HSE predicts that the (110) surface plane of MgPt2Al [#123] (8.2 Å thick film) has a vacuum work function of 4.49 eV.
DFT-LDA gives the (11-20) surface plane of GeSi3C [#166] (7.2 Å thick film) a vacuum work function of 4.77 eV.
GGA-PBEsol gives the (110) surface of Sr5CaZn4 [P4/mmm] (10.9 Å film) a vacuum work function of 2.75 eV.
DFT-LDA predicts that the (101) surface of BaAl2Ge2 [I4/mmm] (8.1 Å film) (remark: doubtful) has a vacuum work function of 3.90 eV.
HSE predicts that the (100) surface plane of TiMo6 [#69] (4.7 Å thick film) has a vacuum work function of 3.76 eV.
HSEsol+SOC gives the (101) surface plane of MgLa2Co2 [#127] (8.7 Å thick film) a vacuum work function of 2.40 eV.
HSE12s gives a (101) film of Mg5Zr4 (approximately 8 Å in thickness, {103}-oriented with respect to the parent tetragonal axes) (remark: doubtful: this k-mesh is coarse for a metal) a vacuum work function of 3.65 eV.
r²SCAN predicts that the (101) surface plane of RhNi2Zn3 [#123] (5.5 Å thick film) has a vacuum work function of 4.55 eV.
r²SCAN gives the (110) surface plane of Mg4CuO5 [#139] (6.3 Å thick film) a vacuum work function of 3.55 eV.
optB88-vdW gives the (10-10) surface of Ti3W3Al2 [R32] (6.1 Å film) a vacuum work function of 4.18 eV.
vdW-DF-C09 predicts that a (001) film of Fe2Ir5Ni2 (≈11-Å-thick layer with the outermost Fe substituted by Cu, indices in the ordered crystal's lattice basis) has a vacuum work function of 5.11 eV.
r²SCAN gives a (10-10) film of La3Pd6Zn2Al (about 10 Å thick (on the ordered crystal's own axes), with Y for the outermost La) (remark: doubtful: the cells may differ in a second way, such as a distortion that only some of them made, so their differences needn't come from the stated change) a vacuum work function of 4.05 eV.
HISS predicts that the (100) surface plane of ScZr2Zn5 [#139] (11.1 Å thick film) has a vacuum work function of 4.02 eV.
DFT-LDA predicts that the (110) surface of ScAg2Zn [P4mm] (11.7 Å film) has a vacuum work function of 4.25 eV.
GGA-PBEsol predicts that the (100) surface of Ca2Ni2GaC [Immm] (6.0 Å film) has a vacuum work function of 3.80 eV.
DFT-LDA predicts that the (111) surface of AuCu3-type YSn3 [Pm-3m] (5.4 Å film) (remark: doubtful) has a vacuum work function of 4.19 eV.